Simulation summary

Ti₄MoAs₄ [I4/m] | DFT (r2SCAN) | calculated band gap: 0.0 eV
NbI₂Cl [P-1] | r2SCAN+D4 | calculated band gap: 0.6 eV
Lu₂Mg₂Ni₁₂As₃ [R-3m] | DFT (r2SCAN) | net moment: 0.0 μB per atom
TiMnAs [P4/nmm] | DFT (r2SCAN) | calculated band gap: 0.0 eV
Ta₂Co [I4/mcm] | DFT (r2SCAN) | energy of formation: -0.2 eV per atom
VFe2B [Fm-3m] | DFT (PBE) | shear modulus: 126 GPa | Young's modulus: 329 GPa
Y₃Ni₃AsP₂ [P-62m] | DFT (PBE) | net moment: 0.0 μB per atom
RbRuBr₆ [R-3m] | r2SCAN+rVV10 | net moment: 0.0 μB per atom